{"formula": "orthorhombic Mg1 Se3 Zn2", "sg": "Cmc2_1, No. 36", "xc": "r2SCAN+D3(BJ)", "electron effective mass [mₑ]": 0.16}
{"formula": "ZrMoN", "sg": "P4/nmm", "case": "at 12 GPa", "xc": "PBEsol", "density of states within about 0.2 eV of the Fermi energy [states/eV per atom]": 0.407}
{"formula": "hexagonal H1 Te1 Y1", "sg": "P-6m2, No. 187", "xc": "DD-RSH-CAM", "calculated energy band gap [eV]": 2.21}
{"formula": "CaAl2Se4", "sg": "Cccm", "xc": "HSE06", "calculated energy band gap [eV]": 3.91}
{"formula": "rhombohedral Cd5 Se3 Te2", "sg": "R3m, No. 160", "case": "uniaxially strained by +0.75% along [0001]", "xc": "PBEsol", "remark": "without LO-TO splitting", "ω_max(Γ) [cm-1]": 189}
{"formula": "trigonal Al2 La1 Pt2 Sc1", "sg": "P-3m1, No. 164", "case": "P = 12 GPa", "xc": "MACE-MPA-0 (machine-learned potential)", "frequency of the lowest Γ-point optical mode (negative values denote imaginary frequencies) [cm-1]": 78.25}
{"formula": "monoclinic Br1 I3 In4 O4", "sg": "Cm, No. 8", "xc": "r2SCAN+D3(BJ)", "volume [Å³/atom]": 23.1}
{"formula": "tetragonal Cs2 Mg1 Pb1 S4", "sg": "I-42m, No. 121", "xc": "PBEsol", "volume [Å³/atom]": 29.3}
{"formula": "hexagonal Mg6 S1 Se5", "sg": "P-62m, No. 189", "xc": "r2SCAN", "crystallographic density Dx [g/cm3]": 3.949, "⟨dNN⟩ [Å]": 2.683, "cell parameter a [Å]": 6.606, "unit-cell parameter c [Å]": 6.372, "average bond length from Se to its 6 closest atoms [Å]": 2.730, "average bond length from S to its 6 closest atoms [Å]": 2.659}
{"formula": "Fe3GaSi2", "sg": "P4/mmm", "xc": "LDA", "calculated energy band gap [eV]": 0.00}
{"formula": "ThSi2-type yttrium disilicide", "case": "uniaxially strained by -3% along [100]", "xc": "HISS", "calculated energy band gap [eV]": 0.00, "measured": "unstrained YSi2 (phase not stated): band gap 0 eV (metallic, no gap)"}
{"formula": "orthorhombic Ga1 Li1 S1 Se1", "sg": "I2_12_12_1, No. 24", "xc": "PBEsol", "direction-averaged hole mass mh (harmonic mean) [mₑ]": 0.513, "Hill-averaged shear modulus GH [GPa]": 19.53, "Young's modulus (Voigt–Reuss–Hill average) [GPa]": 50.80, "highest phonon frequency at q = 0 for the cell used in the calculation [cm-1]": 371.9, "ΔE_mix vs. I-42d LiGaS2 and I-42d LiGaSe2 [meV per atom]": 3.858, "ν (Hill average)": 0.300}
{"formula": "orthorhombic Al4 As1 P1 Sb2", "sg": "Amm2, No. 38", "xc": "r2SCAN", "calculated energy band gap [eV]": 1.02}
{"formula": "orthorhombic Co2 Hf1 Ti1 W2", "sg": "Imm2, No. 44", "xc": "HSE06", "θD from the mean sound velocity [K]": 350.1}
{"formula": "monoclinic Ce2 Co2 Ge3 Si3", "sg": "C2, No. 5", "xc": "r2SCAN+rVV10", "E_form [eV per atom]": -0.60}
{"formula": "hexagonal Li1 P1 Sr1", "sg": "P-6m2, No. 187", "case": "-2.4% (11-20) biaxial strain", "xc": "HSE06", "calculated energy band gap [eV]": 1.41}
{"formula": "monoclinic Pd1 Pt2 Sc2 Zr1", "sg": "C2/c, No. 15", "case": "+1% (001) biaxial strain", "xc": "HSE06", "calculated energy band gap [eV]": 0.00}
{"formula": "hexagonal Ag1 H3 Pd1", "sg": "P6_3/mmc, No. 194", "case": "same cell size and shape as KPdH3", "xc": "MGGAC", "density of states within about 0.2 eV of the Fermi energy [states/eV per atom]": 0.101}
{"formula": "trigonal La1 Na1 Te2", "sg": "P-3m1, No. 164", "xc": "r2SCAN", "E_form [eV per atom]": -1.64}
{"formula": "orthorhombic Ir3 Li3 Si2 Sn1 Ti3", "sg": "Imm2, No. 44", "case": "+2.25% (100) biaxial strain", "xc": "PET-OMAD-S (machine-learned potential)", "volume [Å³/atom]": 14.2}
{"formula": "TaPt", "sg": "P4/nmm", "xc": "EAM (force field)", "remark": "doubtful: it relaxed to a cell whose proportions differ from the given one's by over 8%", "volume [Å³/atom]": 17.2}
{"formula": "Lu2PdAg", "sg": "P4/mmm", "xc": "HSE06", "volume [Å³/atom]": 21.6}
{"formula": "hexagonal Ga1 Pt1 Zn1", "sg": "P-62m, No. 189", "xc": "PET-OMat-S (machine-learned potential)", "stiffness matrix element C44 [GPa]": 47.74, "ν (Hill average)": 0.381, "speed of sound (longitudinal, polycrystalline) [km s⁻¹]": 3.707, "transverse acoustic velocity vT in polycrystalline form [km s⁻¹]": 1.623, "θD from the mean sound velocity [K]": 217.8}
{"formula": "stannite Cu2HgGeTe4", "xc": "r2SCAN+SOC", "calculated energy band gap [eV]": 0.00}
{"formula": "monoclinic Cl2 F2 V1", "sg": "P2/c, No. 13", "case": "P = 3 GPa", "xc": "HSE06+D3(BJ)", "net magnetization [μ_B/atom]": 0.20}
{"formula": "AlB2-type ScB2", "sg": "P6/mmm", "case": "+0.8% biaxial strain in the (0001) plane", "xc": "HSE06", "frequency of the lowest Γ-point optical mode (negative values denote imaginary frequencies) [cm-1]": 417.1}
{"formula": "orthorhombic Cd1 Mg1 Te5 Zn3", "sg": "Imm2, No. 44", "xc": "PBEsol", "E_form [eV per atom]": -0.47}
{"formula": "anti-Ruddlesden-Popper Na4OI2", "xc": "PBEsol", "calculated energy band gap [eV]": 2.29}
{"formula": "rhombohedral Mg1 Pb3 S5 Sn1", "sg": "R3m, No. 160", "xc": "B3LYP", "calculated minimum direct energy gap [eV]": 1.463}
{"formula": "triclinic In2 Mn1 S2 Se2", "sg": "P1, No. 1", "xc": "r2SCAN+rVV10", "calculated energy band gap [eV]": 1.32}
{"formula": "orthorhombic Al2 Ga1 Ge2 Ru1 Sc3", "sg": "Amm2, No. 38", "xc": "LDA", "calculated energy band gap [eV]": 0.00}
{"formula": "hexagonal Ga1 Pd1 Sc1", "sg": "P-6m2, No. 187", "xc": "BEEF-vdW", "remark": "without LO-TO splitting", "ω_max(Γ) [cm-1]": 215}